{"formula": "orthorhombic SiGe", "sg": "Iba2", "xc": "revTPSS", "remark": "doubtful: it includes the strain energy of another functional's geometry", "ΔH_mix from the Ia-3 end members Si and Ge [meV per atom]": 28.99}